DFT results

MACE-MPA-0 (machine-learned potential) predicts that CaTiN2O8 (P-3) has a bulk modulus B of 72 GPa.
rVV10 gives LuTaS4 (P2/m) (on the lattice of ScTaS4) a bulk modulus B of 48 GPa.
rVV10 predicts that C6H2B2F2Se4 (P-1) has a bulk modulus B of 13 GPa.
MACE-MPA-0 (machine-learned potential) gives Hf2SnO (Cc) a bulk modulus B of 115 GPa.
r2SCAN gives Pt5Li (P4/mmm) a bulk modulus B of 137 GPa.
SevenNet-0+D3(BJ) (machine-learned potential) predicts that Sr2TeI2 (R-3m) has a bulk modulus B of 18 GPa.
PBEsol predicts that BaAlO3 (Pm-3m) (on the lattice of BaInO3) has a bulk modulus B of 50 GPa.
MACE-MPA-0 (machine-learned potential) predicts that Ir2Cu (P2/m) has a bulk modulus B of 276 GPa.
EAM (force field) gives Co2Pd2Ni3 (R3m) a bulk modulus B of 162 GPa.
HSE06 gives Sr2PI (R-3m) (on the lattice of Sr2AsI) a bulk modulus B of 25 GPa.
HISS gives TlUF6 (R-3) (remark: doubtful) a bulk modulus B of 9 GPa.
PBEsol gives CaPdAs (P-6m2) a bulk modulus B of 72 GPa.
PBEsol predicts that CrFe5Pd2 (I4/mmm) (remark: doubtful) has a bulk modulus B of 174 GPa.
PET-OMAD-S (machine-learned potential) gives SnSi3CGe3 (P3m1) a bulk modulus B of 85 GPa.
PET-OMat-S (machine-learned potential) gives Nb5Cu2 (I4/mmm) a bulk modulus B of 160 GPa.
MACE-MPA-0 (machine-learned potential) gives Ti5Mo (P-3m1) (remark: doubtful: the cell is unstable against strain in DFT) a bulk modulus B of 110 GPa.
PBEsol gives Ni2CuAl4 (I4/mmm) a bulk modulus B of 115 GPa.
MACE-MPA-0 (machine-learned potential) gives BeCdSnGeP4 (I-4) a bulk modulus B of 63 GPa.
MACE-MPA-0 (machine-learned potential) predicts that UCuC2 (P4/nmm) has a bulk modulus B of 202 GPa.
r2SCAN predicts that Ta3MoC4 (R-3m) has a bulk modulus B of 339 GPa.
PET-OMat-S (machine-learned potential) gives Rh4Cu2In2BC (I4/mmm) a bulk modulus B of 173 GPa.
PBEsol gives Cu2MnGa (Fm-3m) a bulk modulus B of 145 GPa.
r2SCAN+D3(BJ) gives silica (P-3m1) a bulk modulus B of 100 GPa. As measured, SiO2 (amorphous, silica glass) has a bulk modulus of 37 GPa.
vdW-DF2 gives CdGaPSe (R3m) a bulk modulus B of 45 GPa.